Computed values

According to SevenNet-0+D3(BJ) (machine-learned potential), Ba5Bi2OS in #123 has a lowest q = 0 optical phonon frequency ν_opt (minus sign if imaginary) of -127.8 cm-1.

According to PET-OMat-S (machine-learned potential), SbGaS2Se in #8 has a lowest q = 0 optical phonon frequency ν_opt (minus sign if imaginary) of 48.18 cm-1.

At the MACE-MPA-0 (machine-learned potential) level, BaSnCuSe3 in P21/m shows a lowest q = 0 optical phonon frequency ν_opt (minus sign if imaginary) of 36.84 cm-1.

At the PBEsol level, ordered Mo0.5W0.5Cr5 in #2 shows a lowest q = 0 optical phonon frequency ν_opt (minus sign if imaginary) of 154.4 cm-1.

According to PET-OMAD-S (machine-learned potential), SrCaV2O7 in #5 has a lowest q = 0 optical phonon frequency ν_opt (minus sign if imaginary) of 80.77 cm-1.

At the LDA level, Au2Pt7 in #162 shows a lowest q = 0 optical phonon frequency ν_opt (minus sign if imaginary) of 66.24 cm-1.

According to PET-MAD-S 1.6 (machine-learned potential), Zr5W2 in #166 has a lowest q = 0 optical phonon frequency ν_opt (minus sign if imaginary) of 43.37 cm-1.

According to SevenNet-l3i5 (machine-learned potential), Cu2NF in #141 has a lowest q = 0 optical phonon frequency ν_opt (minus sign if imaginary) of -136.1 cm-1.

At the PBEsol level, SrAuSeF in #129 shows a lowest q = 0 optical phonon frequency ν_opt (minus sign if imaginary) of -76.53 cm-1.

At the MACE-MPA-0 (machine-learned potential) level, Ba2GaNbO6 in #123 (-0.8% uniaxial strain along [100]) shows a lowest q = 0 optical phonon frequency ν_opt (minus sign if imaginary) of -83.79 cm-1.

At the r²SCAN level, CrC in Fm-3m (-3% biaxial strain in the (001) plane, other dimensions held) (remark: doubtful) shows a lowest q = 0 optical phonon frequency ν_opt (minus sign if imaginary) of 449.6 cm-1.

According to PET-OMat-S (machine-learned potential), MgIn2GaSn2 in #72 has a lowest q = 0 optical phonon frequency ν_opt (minus sign if imaginary) of 23.06 cm-1.

At the MACE-MPA-0 (machine-learned potential) level, Pt4P2O9 in #62 shows a lowest q = 0 optical phonon frequency ν_opt (minus sign if imaginary) of 25.18 cm-1.

At the MACE-MPA-0 (machine-learned potential) level, AgTi4 in #166 shows a lowest q = 0 optical phonon frequency ν_opt (minus sign if imaginary) of 43.99 cm-1.

According to EAM (force field), FeNi5 in #12 has a lowest q = 0 optical phonon frequency ν_opt (minus sign if imaginary) of 118.5 cm-1.

At the MACE-MPA-0 (machine-learned potential) level, Ta4CrC4 in #87 shows a lowest q = 0 optical phonon frequency ν_opt (minus sign if imaginary) of 125.7 cm-1.